{"compound": "MgGeSb2", "space_group": "Pna2_1", "system": "-1% biaxial strain in the (001) plane", "method": "GGA-PBE", "conduction-band effective mass [m0]": 0.05}
{"compound": "B33 nitinol", "space_group": "Cmcm", "method": "r²SCAN", "calculated E_g [eV]": 0.0, "measured": "TiNi (phase not stated): band gap 0 eV (metallic, no gap)"}
{"compound": "GaAlSe3", "space_group": "C2/m", "method": "r²SCAN", "calculated E_g [eV]": 0.6}
{"compound": "CdZn2Sc2O6", "space_group": "R3m", "method": "MACE-MPA-0+D3(BJ) (machine-learned potential)", "heat of formation [eV atom⁻¹]": -2.4}
{"compound": "Cu2AuBi", "space_group": "F-43m", "method": "PET-MAD-S 1.6 (machine-learned potential)", "elastic stiffness constant C11 [GPa]": 84.74, "elastic stiffness constant C12 [GPa]": 105.0, "elastic stiffness constant C44 [GPa]": -73.75}
{"compound": "BaBiO2Cl", "space_group": "Cmcm", "system": "+2% biaxial strain in the (001) plane", "method": "PBE+D4", "conduction-band effective mass [m0]": 0.86}
{"compound": "InSb3Se6", "space_group": "R3m", "method": "DFT-LDA", "heat of formation [eV atom⁻¹]": -0.3}
{"compound": "MnCoTe2", "space_group": "Pmma", "system": "-3% biaxial strain in the (001) plane, other dimensions held", "method": "GGA-PBEsol", "remark": "doubtful", "elastic strain energy [meV/atom]": 19.19}
{"compound": "InBSbAs", "space_group": "Pmm2", "method": "GGA-PBE", "D(E_F) [states/eV per atom]": 0.519, "avg. Fermi velocity v_F [10⁵ m/s]": 5.960}
{"compound": "NbW2Al", "space_group": "Fm-3m", "method": "GGA-PBE", "elastic stiffness constant C44 [GPa]": 114.8, "Drude plasma energy ħω_p averaged over directions [eV]": 5.710, "ρ × λ (directional average) [10⁻¹⁶ Ω m²]": 7.332, "ν_VRH": 0.400}
{"compound": "Mg2CdZnO4", "space_group": "P4/mmm", "method": "LAK", "conduction-band effective mass [m0]": 0.25}
{"compound": "Sb2S3", "system": "sheet, +1.5% biaxial strain in its plane", "method": "GGA-PBEsol", "ionization potential [eV]": 5.4}